Simulation summary

LaNCl3 (P-1, triclinic)
functional: r2SCAN+rVV10
mean Bader atomic volume of lanthanum: 20.7 Å3
mean Bader atomic volume of nitrogen: 17.6 Å3
mean Bader atomic volume of chlorine: 32.7 Å3

Ca6GeSi2 (Immm)
functional: DFT-r2SCAN
mean Bader atomic volume of calcium: 17.6 Å3
mean Bader atomic volume of germanium: 54.7 Å3
mean Bader atomic volume of silicon: 40.4 Å3

TiAl2SrO6 (C2/c, monoclinic)
functional: DFT-r2SCAN
mean Bader atomic volume of strontium: 17.3 Å3
mean Bader atomic volume of aluminum: 3.4 Å3
mean Bader atomic volume of titanium: 8.5 Å3
mean Bader atomic volume of oxygen: 16.5 Å3

AlNi14As (P4/mmm, tetragonal)
functional: DFT-r2SCAN
mean Bader atomic volume of nickel: 11.0 Å3
mean Bader atomic volume of aluminum: 5.0 Å3
mean Bader atomic volume of arsenic: 13.8 Å3

Sc8Ru2Al (Imm2)
functional: DFT-r2SCAN
mean Bader atomic volume of scandium: 13.7 Å3
mean Bader atomic volume of ruthenium: 40.7 Å3
mean Bader atomic volume of aluminum: 38.4 Å3

ZrTi2Nb2 (P2/c)
functional: DFT-r2SCAN
mean Bader atomic volume of zirconium: 18.3 Å3
mean Bader atomic volume of titanium: 14.1 Å3
mean Bader atomic volume of niobium: 23.5 Å3

Ag6Au2Sb (Immm)
functional: DFT-r2SCAN
mean Bader atomic volume of silver: 17.0 Å3
mean Bader atomic volume of gold: 20.1 Å3
mean Bader atomic volume of antimony: 22.3 Å3

PtVTa6 (Pm-3, cubic)
functional: DFT-r2SCAN
mean Bader atomic volume of tantalum: 16.9 Å3
mean Bader atomic volume of vanadium: 13.1 Å3
mean Bader atomic volume of platinum: 23.0 Å3

Ru2TmSi2 (I4/mmm, tetragonal)
functional: DFT-r2SCAN
mean Bader atomic volume of thulium: 14.9 Å3
mean Bader atomic volume of ruthenium: 19.4 Å3
mean Bader atomic volume of silicon: 13.7 Å3

AlGaAgMg2 (P2_1/m, monoclinic)
functional: DFT-r2SCAN
mean Bader atomic volume of magnesium: 7.1 Å3
mean Bader atomic volume of silver: 29.7 Å3
mean Bader atomic volume of gallium: 35.0 Å3
mean Bader atomic volume of aluminum: 15.6 Å3

Cm(OH)3 (P63/m)
functional: DFT-r2SCAN
mean atomic basin volume of curium from Bader analysis: 16.1 Å3
mean Bader atomic volume of oxygen: 13.6 Å3
mean Bader atomic volume of hydrogen: 3.0 Å3

PbAgSm (P6_3mc, hexagonal)
functional: DFT-r2SCAN
mean Bader atomic volume of samarium: 20.9 Å3
mean Bader atomic volume of silver: 24.1 Å3
mean Bader atomic volume of lead: 31.7 Å3

CuPb2Cs3F9 (C2/m, monoclinic)
functional: r2SCAN+U
mean Bader atomic volume of cesium: 34.1 Å3
mean Bader atomic volume of lead: 20.6 Å3
mean Bader atomic volume of copper: 9.4 Å3
mean Bader atomic volume of fluorine: 15.7 Å3

Na3SbO9P2 (P2_12_12_1, orthorhombic)
functional: DFT-r2SCAN
mean Bader atomic volume of sodium: 9.1 Å3
mean Bader atomic volume of antimony: 8.7 Å3
mean Bader atomic volume of phosphorus: 2.9 Å3
mean Bader atomic volume of oxygen: 17.2 Å3

Pa2MgBa3O9 (P-3m1, trigonal)
functional: DFT-r2SCAN
mean Bader atomic volume of barium: 23.9 Å3
mean Bader atomic volume of magnesium: 4.8 Å3
mean Bader atomic volume of protactinium: 15.0 Å3
mean Bader atomic volume of oxygen: 14.9 Å3

Ni8Pd (I4/mmm)
functional: DFT-r2SCAN
mean Bader atomic volume of nickel: 10.6 Å3
mean Bader atomic volume of palladium: 14.5 Å3

Ti2K3Cl9 (Cmc2_1, orthorhombic)
functional: r2SCAN+U+rVV10
mean Bader atomic volume of potassium: 22.3 Å3
mean Bader atomic volume of titanium: 9.4 Å3
mean Bader atomic volume of chlorine: 30.8 Å3

AgCu2CaAs2 (P-3m1, trigonal)
functional: DFT-r2SCAN
mean Bader atomic volume of calcium: 13.8 Å3
mean Bader atomic volume of copper: 14.2 Å3
mean Bader atomic volume of silver: 17.3 Å3
mean Bader atomic volume of arsenic: 24.9 Å3

Ti5Si2Bi (I4/mcm)
functional: DFT-r2SCAN
mean Bader atomic volume of titanium: 12.5 Å3
mean Bader atomic volume of silicon: 21.1 Å3
mean Bader atomic volume of bismuth: 30.6 Å3

C2H6Br2S (P2_1/c, monoclinic)
functional: r2SCAN+rVV10
mean Bader atomic volume of carbon: 10.9 Å3
mean Bader atomic volume of hydrogen: 6.0 Å3
mean Bader atomic volume of sulfur: 20.9 Å3
mean Bader atomic volume of bromine: 35.4 Å3

Al2CaBr8 (C2/c, monoclinic)
functional: r2SCAN+rVV10
mean Bader atomic volume of calcium: 14.0 Å3
mean Bader atomic volume of aluminum: 5.3 Å3
mean Bader atomic volume of bromine: 41.1 Å3

Ga2PtY8 (C2/m, monoclinic)
functional: DFT-r2SCAN
mean Bader atomic volume of yttrium: 22.6 Å3
mean Bader atomic volume of platinum: 41.9 Å3
mean Bader atomic volume of gallium: 37.8 Å3

ZrBaO3 (Imma, orthorhombic)
functional: DFT-r2SCAN
mean Bader atomic volume of barium: 22.6 Å3
mean Bader atomic volume of zirconium: 9.9 Å3
mean Bader atomic volume of oxygen: 14.0 Å3

InBa2SbO (P2_1/m, monoclinic)
functional: r2SCAN+rVV10
mean Bader atomic volume of barium: 29.9 Å3
mean Bader atomic volume of indium: 33.1 Å3
mean Bader atomic volume of antimony: 48.6 Å3
mean Bader atomic volume of oxygen: 18.0 Å3

LiSrC3O3N3 (C2/c)
functional: DFT-r2SCAN
mean Bader atomic volume of lithium: 3.1 Å3
mean Bader atomic volume of strontium: 17.3 Å3
mean Bader atomic volume of carbon: 4.0 Å3
mean Bader atomic volume of oxygen: 15.4 Å3
mean Bader atomic volume of nitrogen: 13.8 Å3

CuNiBa2 (R3m, rhombohedral)
functional: r2SCAN+rVV10
mean Bader atomic volume of barium: 44.8 Å3
mean Bader atomic volume of nickel: 22.5 Å3
mean Bader atomic volume of copper: 21.5 Å3

TlCsO (C2/m, monoclinic)
functional: r2SCAN+rVV10
mean Bader atomic volume of cesium: 35.0 Å3
mean Bader atomic volume of thallium: 32.5 Å3
mean Bader atomic volume of oxygen: 14.8 Å3

Sr2Zn2In3 (Cmcm)
functional: DFT-r2SCAN
mean Bader atomic volume of strontium: 21.0 Å3
mean Bader atomic volume of zinc: 23.1 Å3
mean Bader atomic volume of indium: 34.0 Å3

SrYCoO4 (P1)
functional: r2SCAN+U
mean Bader atomic volume of strontium: 15.0 Å3
mean Bader atomic volume of yttrium: 12.7 Å3
mean Bader atomic volume of cobalt: 7.0 Å3
mean Bader atomic volume of oxygen: 12.1 Å3

C10H22Cl2CuN2O8S2 (P-1, triclinic)
functional: r2SCAN+rVV10
mean Bader atomic volume of nitrogen: 9.8 Å3
mean Bader atomic volume of hydrogen: 5.7 Å3
mean Bader atomic volume of copper: 10.7 Å3
mean Bader atomic volume of carbon: 8.1 Å3
mean Bader atomic volume of oxygen: 16.6 Å3
mean Bader atomic volume of sulfur: 19.9 Å3

NiPd4Pt3 (I4/mmm)
functional: DFT-r2SCAN
mean Bader atomic volume of nickel: 10.7 Å3
mean Bader atomic volume of palladium: 14.2 Å3
mean Bader atomic volume of platinum: 16.5 Å3

InMnNaF6 (P4_2nm, tetragonal)
functional: r2SCAN+U
mean Bader atomic volume of sodium: 7.9 Å3
mean Bader atomic volume of manganese: 10.2 Å3
mean Bader atomic volume of indium: 11.3 Å3
mean Bader atomic volume of fluorine: 15.8 Å3